Simulation summary

| crystal | space group | method | calculated band gap [eV] | observed |
|---|---|---|---|---|
| chalcopyrite-ordered Ga$_2$SbAs | - | G0W0 with spin-orbit coupling | 0.93 | GaAs0.5Sb0.5 (alloy, F-43m): band gap = 0.81 eV |
| LaPtSb | F-43m | HSE06 | 0.78 | - |
| CdIn4I4Br2 | P4/mnc | HSEsol | 1.68 | - |
| ZnBeAlSi$_2$BN$_6$ | #1 | DD-RSH-CAM with spin-orbit coupling | 6.70 | - |